{"compound": "InHgCuTe2S", "space_group": "P1, No. 1", "method": "HSEsol", "calculated band gap E_g [eV]": 0.30}
{"compound": "AgAu3", "space_group": "I4/mmm, No. 139", "method": "HISS", "calculated band gap E_g [eV]": 0.00}
{"compound": "K2NiF4-type SnBa2O4", "system": "ε = +1% along [001], all other strain components zero", "method": "GW (G0W0@HSE06)", "calculated band gap E_g [eV]": 5.02}
{"compound": "TiNb6Ga", "space_group": "Amm2", "method": "HSE06", "calculated band gap E_g [eV]": 0.00}